Task: estimate the MACE-MPA-0+D3(BJ) (machine-learned potential) result for CdInAlO4 [R3m, rhombohedral].
Answer: cell volume per atom 12.4 Å³ per atom